{"compound": "sphalerite-type AlN with Ga and La occupying 8.33% and 8.33% of the cation sublattice, respectively", "system": "unstressed, disorder represented by a single Al40Ga4La4N48 quasirandom cell", "method": "HSE06 on r2SCAN+rVV10 geometries", "remark": "this method missed its lab check", "calculated band gap (counting any defect levels) [eV]": 3.86}
{"compound": "gaseous Me-amd", "system": "name: the neutral radical of the N,N'-dimethylacetamidinato ligand", "method": "G0W0@ωB97X-D3(BJ)//ωB97X-D3(BJ)", "remark": "not checked against measurements", "E_B of occupied level 1 (numbered from the HOMO, degenerate levels grouped) [eV]": 9.4, "E_B of occupied level 2 (numbered from the HOMO, degenerate levels grouped) [eV]": 9.7, "E_B of occupied level 3 (numbered from the HOMO, degenerate levels grouped) [eV]": 10.0, "E_B of occupied level 4 (numbered from the HOMO, degenerate levels grouped) [eV]": 10.5, "E_B of occupied level 5 (numbered from the HOMO, degenerate levels grouped) [eV]": 10.9, "E_B of occupied level 6 (numbered from the HOMO, degenerate levels grouped) [eV]": 12.0}
{"compound": "zinc-blende AlP", "system": "lithium dopant on an aluminum site (Li_Al)", "method": "DD-RSH-CAM", "remark": "a further charge may be stable", "highest stable defect charge state [e]": 1, "lowest stable charge state [e]": -2}
{"compound": "wurtzite AlN", "space_group": "P63mc", "system": "Hf on Al's site next to Hf on Al's site, charge -1, spin 1/2, about Cs symmetry, nucleus: Al with 4 N at 1.77 to 1.90 Å, 3.32 Å from the atom with the most spin", "method": "PBEsol on HSE06 geometries", "quadrupole coupling constant C_Q(²⁷Al) [MHz]": -4.73, "site spin magnetisation (Voronoi-cell integration) [electrons]": 0.009}
{"compound": "a free-standing (001) film of 6 cation layers cut from polar orthorhombic (Pca21) ZrO2", "system": "polar axis c, 1×2 cell, with 2 × (OH⁻ added on the positive face and H⁺ added on the negative face), doped with 2 Dy for Zr and 1 O vacancy per 53 Å² cell, dopants in the middle layers", "method": "r2SCAN on r2SCAN+rVV10 geometries", "remark": "not checked against measurements; the doped film is only metastable; includes a rearrangement of a face", "doping energy per Dy atom, bixbyite Dy2O3 source and m-ZrO2 sink [eV per Dy]": -0.103}
{"compound": "sapphire (Al2O3)", "system": "cadmium dopant on an aluminum site (Cd_Al), charge +1, spin 1, about C3 symmetry, nucleus: O with 3 Al at 1.88 to 2.01 Å and 1 Cd at 2.15 Å, with the most spin, mean of 3 alike", "method": "DFT-HSE06", "atomic p spin population ρ_p (PAW sphere) [electrons]": 0.246}
{"compound": "Cu", "space_group": "Fm-3m, #225", "system": "P atom adsorption on the (111) surface, unreconstructed vicinal (557), A steps (close-packed, square microfacet), 12.4 Å terraces, P at the step, one per 7.6 Å of step, bonded to 2 step-foot, 2 step-edge and 1 terrace Cu", "method": "RPBE on rescaled PBEsol geometries", "remark": "not checked against measurements", "ΔE vs. lowest-energy terrace site [eV]": -0.78}
{"compound": "Ti5Si3(0001), Si/Ti-terminated: cyclo[CH2CH2CH2CH2CHCH]* → cyclo[CH2CH2CH2CHCHCH]* + H*", "method": "RPBE//rev-vdW-DF2", "remark": "the program warned about an electronic state", "intrinsic activation energy of the surface step, from the adsorbed reactant [eV]": 0.64, "TS energy vs. gas-phase reactant [eV]": 0.32}
{"compound": "SiMeCl3 adsorbed on bare monoclinic HfO2(-111)", "system": "coverage 0.76 per nm², intact", "method": "rev-vdW-DF2//r2SCAN+rVV10", "remark": "not checked against measurements; at best metastable, as a reacted form is lower in r2SCAN+rVV10", "binding energy to the surface (negative if bound) [eV]": -1.23}
{"compound": "hydroxylated (-111) surface of monoclinic ZrO2 with 4.5 bridging OH groups per nm²", "system": "C atom (bonded to 3 H and C) of intact adsorbed BuOH, adsorbed at an areal density of 0.75/nm²", "method": "PBEsol ΔSCF on r2SCAN+rVV10 geometries", "remark": "its lab check passed, but had no case like this; a bond of the surface opens", "C 1s core ionization energy (relative to the vacuum level of the surface with no adsorbate, calibrated using one experimental peak) [eV]": 289.73}
{"compound": "wurtzite CdS (P6₃mc) in which 2.78% of the Cd sites hold In, a dopant density of 5.5×10²⁰ cm⁻³", "system": "neutral dopants in a periodic supercell, lattice constants fixed at the undoped r2SCAN+rVV10 values, without SOC", "method": "DFT-r2SCAN", "remark": "not checked against measurements", "n/N_D": 1}
{"compound": "non-crystalline In-Ga oxide of metal composition In:Ga = 1:1", "system": "O atom (bonded to 2 In and 1 Ga; 3.52 Å from the defect) at interstitial H (charge -1; as a hydroxyl; nearest metals Ga at 2.6 Å, In at 2.7 Å, In at 2.9 Å, In at 2.9 Å and Ga at 2.9 Å)", "method": "DFT-r2SCAN", "remark": "such values missed their lab check; a learned potential made the glass; metals trap two of the electrons, and in HSE06 such forms are almost never as stable as charge +1", "NQCC C_Q for ¹⁷O [MHz]": 5.16, "quadrupole asymmetry parameter η": 0.47}
{"compound": "amorphous oxide with a metal composition of In:Ga:Zn = 1:4:1", "system": "H atom (neighbours Ga at 1.82 Å (which has 4 O), Ga at 1.85 Å (5 O); nearest O at 2.64 and 2.69 Å) at an O vacancy holding one H (charge 0; as H on metal; the missing O was bonded to 2 Ga; nearest metals Ga at 1.7 Å, Ga at 2.1 Å, Ga at 2.7 Å, Zn at 2.8 Å and Zn at 3.1 Å)", "method": "DFT-r2SCAN", "remark": "a learned potential made the glass; it may ionize in a larger cell; this form is never the stable one in HSE06", "s-like net spin within the atom's PAW radius [electrons]": 0.035}
{"compound": "the aqueous cleavage of the Si-O bond of SiF3-OSi(OH)3 (a cluster model of SiO2) by acid hydrolysis with H3O⁺", "system": "4 further explicit waters, etchant at 1 mol/L, associative path", "method": "ωB97M-V/SMD//B3LYP-D4", "remark": "this method missed its lab check; the change with temperature is unreliable; probably too high, as the hydronium must stay beside the bond", "Gibbs free energy barrier at 80 °C (largest rise from the reactants or any preceding minimum) [kJ/mol]": 63.5, "log10(k_Eyring/s⁻¹) per bond at 80 °C with 1 mol/L etchant": 3.5, "Gibbs free energy barrier at 160 °C (largest rise from the reactants or any preceding minimum) [kJ/mol]": 81.9, "log10(k_Eyring/s⁻¹) per bond at 160 °C with 1 mol/L etchant": 3.1}
{"compound": "Bi adatom at a close-packed Mo(110) step", "method": "r2SCAN+rVV10", "remark": "the slab's magnetism may be an artefact", "relative energy of the lower-edge step site (terrace = 0) [eV]": -0.474}
{"compound": "a single In adatom on Rh(111)", "system": "unreacted with the surface", "method": "RPBE", "remark": "the same calculation in r2SCAN+rVV10 missed its lab check", "single-atom adsorption strength relative to the gas-phase atom (higher = more strongly bound) [eV]": 2.87}
{"compound": "C", "space_group": "Fd-3m, #227", "system": "substitutional gold atom (Au_C), charge -1, spin 1, about C3v symmetry, nucleus: C with 4 C at 1.50 to 1.57 Å, 2.57 Å from the atom with the most spin, mean of 6 alike", "method": "r2SCAN on HSE06 geometries", "site spin magnetisation (Voronoi-cell integration) [electrons]": 0.006}
{"compound": "O interstitial (O_i) near the interface, m-HfO2(001) on a-SiO2", "system": "z = 5.5 Å into a-SiO2 (z = 0 at interface 1), nearest bonded atoms 1 O at q = +2 and 2 Si at q = -2", "method": "DFT-HSE06", "remark": "one site in one model; includes a wider rearrangement of the stack; the defect moves or rebonds away from this site; not converged with the cell's size; its depth differs with its charge; this method missed its lab check; includes rebonding", "configuration coordinate displacement ΔQ for the +2/-2 transition [amu^½ Å]": 23.5}
{"compound": "wurtzite GaN", "space_group": "P63mc, #186", "system": "lithium dopant on a gallium site adjacent to a sulfur dopant on a nitrogen site (Li_Ga–S_N), net magnetization 2 μB (q = +1), 1 μB (q = 0)", "method": "DFT-HSE06", "configuration coordinate displacement ΔQ for the +1/0 transition [amu^½ Å]": 1.84, "largest shift in atomic position between the relaxed +1 and 0 charge states [Å]": 0.18}
{"compound": "Al diffusion along the coincidence interface of Rh(111) with Al-terminated α-Al2O3(0001)", "system": "commensurate 3:1 interface supercell, rotated 30°, Al2O3 strained -2.2%/-2.2%", "method": "DFT-r2SCAN", "remark": "this method missed its lab check; an idealized interface; the cell's two interfaces act on each other across the thin layer", "ΔE_seg (reference: most stable solute site in bulk Rh, negative = segregation favored) [eV]": -0.39}
{"compound": "uncovered amorphous InGaZnO4 surface", "system": "one impact of a neutral 25 eV H atom, at normal incidence, lateral offsets 0.86 Å from O (2.0 Å down from the top) and 1.02 Å from Zn (2.0 Å down from the top), surface at 0 K", "method": "r2SCAN molecular dynamics", "remark": "not checked against measurements; the slab is thin for this impact; one trajectory, not a mean; a learned potential made the glass", "number of slab bonds that remain broken": 0.00}
{"compound": "beta-Ga2O3", "space_group": "C2/m", "system": "Li on Ga's site next to Sn on Ga's site, charge +1, spin 1, on the Ga site with 4 O at a mean 1.84 Å and the Ga site with 6 O at a mean 2.00 Å, about Cs symmetry, nucleus: O with 2 Ga at 1.89 to 2.01 Å and 1 Li at 1.93 Å, with the most spin, mean of 2 alike", "method": "DD-PBE0 on HSE06 geometries", "Fermi contact hyperfine coupling a_iso of ¹⁷O [MHz]": -30.0, "A_dip(¹⁷O) (A∥ = A_iso + 2A_dip) [MHz]": -64.3, "¹⁷O quadrupole coupling constant [MHz]": -12.8, "site spin magnetisation (Voronoi-cell integration) [electrons]": 0.844}
{"compound": "O2 adsorbate on fluorinated hexagonal La2O3(0001), σ(F) = 15.0 nm⁻²", "system": "undissociated, 0.83 molecules/nm²", "method": "r2SCAN+rVV10", "remark": "one of several forms of this termination; the surface is metastable, as it has a lower form", "slab deformation energy [eV]": 0.00, "E_def(adsorbate) [eV]": 0.00, "interaction energy between the distorted adsorbate and distorted surface [eV]": -0.19, "nonlocal dispersion contribution to the adsorption energy [eV]": -0.10, "ΔZPE of adsorption [eV]": 0.02, "highest harmonic vibrational frequency of the adsorbate [1/cm]": 1623}
{"compound": "AlH3(N(CH3)3) adsorbed on Al-terminated Al3Ti(110) precovered with 3.6 CH3CH(CH3)O per nm²", "system": "in-plane cell area 1.4 nm²", "method": "rev-vdW-DF2", "remark": "the layer rearranges into a higher form than its reference, and a lower one may exist", "net atoms-in-molecules (AIM) charge of the adsorbate [e]": -0.83, "ΔWF on adsorption [eV]": -0.43, "highest harmonic wavenumber of the adsorbate [1/cm]": 3070}